1. Bi adatom on freestanding monolayer 1T-PtSe$_{2}$: r²SCAN+rVV10 (remark: depends on the cell's size; not checked against measurements) binding energy of the free neutral atom to the sheet (positive if bound) 0.97 eV
2. an adatom of Ti on free-standing monolayer 2H-MoSe2: rev-vdW-DF2 (remark: not checked against measurements) binding energy of the free neutral atom to the sheet (positive if bound) 3.47 eV
3. an adatom of Al on free-standing monolayer 1T-HfS2: rev-vdW-DF2 (remark: depends on the cell's size; not checked against measurements) binding energy of the free neutral atom to the sheet (positive if bound) 2.53 eV
4. an adatom of Pt on free-standing monolayer 2H-WSe2: rev-vdW-DF2 (remark: not checked against measurements) binding energy of the free neutral atom to the sheet (positive if bound) 2.69 eV
5. an adatom of H on the Se face on free-standing monolayer MoSSe (Janus 2H): HSE06 (remark: the same atoms are lower as another defect; not checked against measurements) binding energy of the free neutral atom to the sheet (positive if bound) 0.46 eV
6. interstitial sulfur embedded within a suspended 2H-phase WS$_{2}$ monolayer subjected to 2% equibiaxial compression: rev-vdW-DF2 (remark: the same atoms are lower as another defect; not checked against measurements) binding energy of the free neutral atom to the sheet (positive if bound) -4.46 eV
7. Pt_ad on free-standing ML InSe: HSE06 (remark: not checked against measurements) binding energy of the free neutral atom to the sheet (positive if bound) 3.52 eV
8. free-standing 2H-MoS$_{2}$ monolayer with an adsorbed H atom: HSE06 (remark: not checked against measurements) binding energy of the free neutral atom to the sheet (positive if bound) 0.67 eV
9. S-adatom defect on free-standing monolayer SnS in the puckered phase: r²SCAN+rVV10 (remark: not checked against measurements) binding energy of the free neutral atom to the sheet (positive if bound) 2.80 eV
10. free-standing 2H-MoTe$_{2}$ monolayer with an adsorbed Se atom: r²SCAN+rVV10 (remark: not checked against measurements) binding energy of the free neutral atom to the sheet (positive if bound) 1.77 eV
11. C interstitial within a freestanding 1T-SnS$_{2}$ monolayer: HSE06 (remark: depends on the cell's size; the same atoms are lower as another defect; not checked against measurements) binding energy of the free neutral atom to the sheet (positive if bound) 3.82 eV
12. adsorbed Cl atom on suspended single-layer penta-PdSe$_{2}$: rev-vdW-DF2 (remark: not checked against measurements) binding energy of the free neutral atom to the sheet (positive if bound) 1.62 eV